Computed values

| crystal | system | functional | remark | d_Cl-Hf (new bond, product) [Å] | d_S-O (new bond, product) [Å] |
|---|---|---|---|---|---|
| bare amorphous HfO₂ surface | ligand transfer O* + SOCl2 → O-SOCl* + Cl*, which hands Cl to a top Hf atom (originally bonded to 5 O), 1.19 nm² supercell | r²SCAN+rVV10 | one patch of a glass that a learned potential made | 2.38 | 1.53 |